DFT results

tetragonal TiV<sub>3</sub>Ru<sub>8</sub>Ni<sub>4</sub> (I4/mmm) was studied in r2SCAN+rVV10, where its mean atomic volume equals 13 Å3/atom.
the (110) cubic ThNiPb surface (F-43m) (thickness t = 7.0 Å) was studied in TM, where its vacuum work function equals 3.5 eV.
A neutral In<sub>Pt</sub> center in monoclinic Y<sub>2</sub>Pt<sub>2</sub>In<sub>3</sub> (C2/m) (28-atom supercell, referenced to the pure elements) was studied in DFT (PBEsol), where its formation energy E<sub>f</sub> equals 1.8 eV.
rhombohedral Sc<sub>4</sub>PdNi<sub>2</sub>Ag (R-3m) was studied in vdW-DF3-opt2, where its DOS within ~0.4 eV of E<sub>F</sub> equals 0.778 states/eV per atom.
Within HSE06 hybrid DFT, a P<sub>C</sub> center (next to 6 Nb) in trigonal Nb<sub>3</sub>WAl<sub>2</sub>C<sub>2</sub> (P3m1) (1/8 substitution) is found to have a DOS within ~0.4 eV of E<sub>F</sub> of 0.309 states/eV per atom.
Within r2SCAN+D3(BJ), a Zn<sub>Ga</sub> center (site 1 of 3) in hexagonal ordered In<sub>0.25</sub>Ga<sub>0.75</sub>Te (P6<sub>3</sub>mc) (1/18 substitution) is found to have an energy of substitution of 0.4 eV.
orthorhombic In<sub>2</sub>Ga<sub>3</sub>As<sub>4</sub>Sb (Imm2) was studied in r2SCAN meta-GGA, where its heat of formation equals -0.4 eV atom⁻¹.
cubic Sr<sub>2</sub>TiGaO<sub>6</sub> (Fm-3m) was studied in r2SCAN meta-GGA, where its length of lattice vector a equals 7.811 Å.
Within WC, the (11-20) surface of RbAlPH (P63mc) (9.9 Å film) is found to have an ionization potential (IP) of 3.1 eV.
Within r2SCAN+D3(BJ), the (100) tetragonal TiTaCu surface (P4/nmm) (thickness t = 6.4 Å) is found to have a surface energy of 2.8 J/m2.
A neutral Se vacancy (site 3 of 3) in Ca4MgSe5 (R-3m) (40-atom cell) was studied in HSE06 hybrid DFT, where its average nearest-neighbor outward relaxation at the defect site equals -0.039 Å and its maximum host-atom displacement Δr<sub>max</sub> equals 0.045 Å.
Ti substituting for Nb in Ta2NbSb (P42/mmc) (1 in 8) was studied in HSE06 hybrid DFT (remark: doubtful: it includes the strain energy of another functional's geometry), where its energy of substitution equals 0.1 eV.
The (100) surface of Sr2Sc2Bi2S (I4/mmm) (9.7 Å film) was studied in DFT-LDA (remark: doubtful: it includes the strain energy of another functional's geometry), where its surface energy equals 0.8 J/m2.
the (001) orthorhombic Ti<sub>5</sub>VRh<sub>6</sub> surface (Immm) (thickness t = 12.1 Å) was studied in DFT (PBEsol), where its surface energy equals 2.4 J/m2.
A (001) film of WMoIrAg (~10 Å thick, indexed on the ordered crystal's axes, outermost Mo replaced by Ta) was studied in DFT-LDA, where its vacuum work function equals 4.2 eV.
the (010) monoclinic Ba<sub>3</sub>MoO<sub>6</sub> surface (C2/m) (thickness t = 9.1 Å) was studied in DFT (PBEsol) (remark: doubtful: the cells may differ in a second way, such as a distortion that only some of them made, so their differences needn't come from the stated change), where its surface energy equals 0.8 J/m2.
A Ti<sub>In</sub> center in tetragonal AgCd<sub>2</sub>InS<sub>4</sub> (I-42m) (1/5 substitution) was studied in TM (remark: doubtful: it includes the strain energy of another functional's geometry), where its energy of substitution equals -1.0 eV.
Within PET-OMat-S (machine-learned potential), a Pt<sub>Pd</sub> center (site 1 of 4) in trigonal Pd<sub>13</sub>Al<sub>9</sub> (P-3m1) (1/26 substitution) is found to have an energy of substitution of -0.2 eV.
An Al<sub>Ga</sub> center in hexagonal Mo<sub>2</sub>Ga<sub>2</sub>C (P6<sub>3</sub>/mmc) (1/16 substitution) was studied in HSE06 hybrid DFT, where its DOS within ~0.4 eV of E<sub>F</sub> equals 0.316 states/eV per atom.
Within HISS, the (001) surface of YAgS2 (P-421m) (16.3 Å film) is found to have a computed band gap of 2.9 eV.
Within MS2, a Mn<sub>Ti</sub> center in CsCl-type TiRu (doped with 25% manganese) is found to have a DOS within ~0.4 eV of E<sub>F</sub> of 0.401 states/eV per atom, a spin polarization around the Fermi energy of 42.41 %, a M<sub>tot</sub> per cell of 3.406 μ_B and a highest spin moment of any atom of 3.314 μ_B.
The (110) surface of Ru2Rh2NiAl5 (P4mm) (6.3 Å film) was studied in r2SCAN meta-GGA, where its surface energy equals 2.2 J/m2.
Within DFT (PBEsol), the (10-10) hexagonal Y<sub>3</sub>CuGa<sub>2</sub>Al<sub>3</sub> surface (P-62m) (thickness t = 6.0 Å) is found to have a DOS within ~0.2 eV of E<sub>F</sub> of 0.818 states/eV per atom.
Within DFT (PBEsol), Y2Cu4Al3Ga (Amm2) is found to have a heat of formation of -0.4 eV atom⁻¹.